DFT results

r2SCAN+rVV10 run on Sr₃PN (Pm-3m, No. 221) finished: highest value of the Brillouin figure n⁷p²/(ρv) = 143.1 10⁻⁹ m² s/kg, mean refractive index change per unit pressure = -1.96 10⁻³ per GPa, max. stress optical coefficient (SOC) = 24.89 per TPa, max. AOFM for longitudinal acoustic waves = 12.9 10⁻¹⁵ s³/kg
r2SCAN+rVV10 run on Tl₂MgCl₄ (I4/mmm, No. 139) finished: highest value of the Brillouin figure n⁷p²/(ρv) = 698.6 10⁻⁹ m² s/kg, mean refractive index change per unit pressure = 24.77 10⁻³ per GPa, max. AOFM for longitudinal acoustic waves = 38.3 10⁻¹⁵ s³/kg
r2SCAN+rVV10 run on Cs2KCuO2 (P42/mnm) finished: highest value of the Brillouin figure n⁷p²/(ρv) = 217.1 10⁻⁹ m² s/kg, mean refractive index change per unit pressure = 16.23 10⁻³ per GPa, max. stress optical coefficient (SOC) = 17.1 per TPa, max. AOFM for longitudinal acoustic waves = 15.53 10⁻¹⁵ s³/kg
r2SCAN+rVV10 run on K2LiRhH6 (P-3m1) finished: highest value of the Brillouin figure n⁷p²/(ρv) = 205 10⁻⁹ m² s/kg, mean refractive index change per unit pressure = 23.70 10⁻³ per GPa, max. stress optical coefficient (SOC) = 14.87 per TPa, max. AOFM for longitudinal acoustic waves = 10.61 10⁻¹⁵ s³/kg
r2SCAN+rVV10 run on Na₂TlSbS₄ (P-42₁c, No. 114) finished: highest value of the Brillouin figure n⁷p²/(ρv) = 2054.5 10⁻⁹ m² s/kg, mean refractive index change per unit pressure = 50.05 10⁻³ per GPa, max. stress optical coefficient (SOC) = 25.9 per TPa, max. AOFM for longitudinal acoustic waves = 94.63 10⁻¹⁵ s³/kg
r2SCAN+rVV10 run on Cs₂GeBrCl₃ (Aem2, No. 39) finished: highest value of the Brillouin figure n⁷p²/(ρv) = 4227.6 10⁻⁹ m² s/kg, mean refractive index change per unit pressure = 88.19 10⁻³ per GPa, max. stress optical coefficient (SOC) = 78.46 per TPa, max. AOFM for longitudinal acoustic waves = 328.2 10⁻¹⁵ s³/kg
r2SCAN+rVV10 run on K3Na2I5 (Immm) finished: highest value of the Brillouin figure n⁷p²/(ρv) = 173.6 10⁻⁹ m² s/kg, mean refractive index change per unit pressure = 28.92 10⁻³ per GPa, max. stress optical coefficient (SOC) = 3.44 per TPa, max. AOFM for longitudinal acoustic waves = 15.7 10⁻¹⁵ s³/kg
r2SCAN+rVV10 run on BeHI (Cmc2₁, No. 36) finished: highest value of the Brillouin figure n⁷p²/(ρv) = 972 10⁻⁹ m² s/kg, mean refractive index change per unit pressure = 64.68 10⁻³ per GPa, max. stress optical coefficient (SOC) = 24.76 per TPa, max. AOFM for longitudinal acoustic waves = 153.47 10⁻¹⁵ s³/kg
r2SCAN+rVV10 run on CsAlTe2 (I4/mcm) finished: highest value of the Brillouin figure n⁷p²/(ρv) = 1151.9 10⁻⁹ m² s/kg, mean refractive index change per unit pressure = 48.93 10⁻³ per GPa, max. stress optical coefficient (SOC) = 49.4 per TPa, max. AOFM for longitudinal acoustic waves = 97 10⁻¹⁵ s³/kg
r2SCAN+rVV10 run on BiO₂ (C2/c, No. 15) finished: highest value of the Brillouin figure n⁷p²/(ρv) = 369 10⁻⁹ m² s/kg, mean refractive index change per unit pressure = 2.64 10⁻³ per GPa, max. stress optical coefficient (SOC) = 22.84 per TPa, max. AOFM for longitudinal acoustic waves = 25.33 10⁻¹⁵ s³/kg
r2SCAN+rVV10 run on Ba₂PBr (R-3m, No. 166) finished: highest value of the Brillouin figure n⁷p²/(ρv) = 872.2 10⁻⁹ m² s/kg, mean refractive index change per unit pressure = 30.17 10⁻³ per GPa, max. stress optical coefficient (SOC) = 15.1 per TPa, max. AOFM for longitudinal acoustic waves = 48.79 10⁻¹⁵ s³/kg
r2SCAN+rVV10 run on Li₃Au₂I₅ (C222, No. 21) finished: highest value of the Brillouin figure n⁷p²/(ρv) = 1817.8 10⁻⁹ m² s/kg, mean refractive index change per unit pressure = 78.82 10⁻³ per GPa, max. stress optical coefficient (SOC) = 72.56 per TPa, max. AOFM for longitudinal acoustic waves = 260.4 10⁻¹⁵ s³/kg
r2SCAN+rVV10 run on Pb₃O(BO₃)F (Pbcm, No. 57) finished: highest value of the Brillouin figure n⁷p²/(ρv) = 486.9 10⁻⁹ m² s/kg, mean refractive index change per unit pressure = 24.66 10⁻³ per GPa, max. stress optical coefficient (SOC) = 21 per TPa, max. AOFM for longitudinal acoustic waves = 32.41 10⁻¹⁵ s³/kg
r2SCAN+rVV10 run on Rb2Zn3SiP4 (C222) finished: highest value of the Brillouin figure n⁷p²/(ρv) = 859 10⁻⁹ m² s/kg, mean refractive index change per unit pressure = 13.41 10⁻³ per GPa, max. stress optical coefficient (SOC) = 39.67 per TPa, max. AOFM for longitudinal acoustic waves = 23.9 10⁻¹⁵ s³/kg
r2SCAN+rVV10 run on Sc4OsCl4 (C2/c) finished: highest value of the Brillouin figure n⁷p²/(ρv) = 5633.5 10⁻⁹ m² s/kg, mean refractive index change per unit pressure = 33.61 10⁻³ per GPa, max. stress optical coefficient (SOC) = 28.8 per TPa, max. AOFM for longitudinal acoustic waves = 126.57 10⁻¹⁵ s³/kg
r2SCAN+rVV10 run on BaAg₂SiS₄ (I222, No. 23) finished: highest value of the Brillouin figure n⁷p²/(ρv) = 922 10⁻⁹ m² s/kg, mean refractive index change per unit pressure = 19.55 10⁻³ per GPa, max. stress optical coefficient (SOC) = 50.19 per TPa, max. AOFM for longitudinal acoustic waves = 64.58 10⁻¹⁵ s³/kg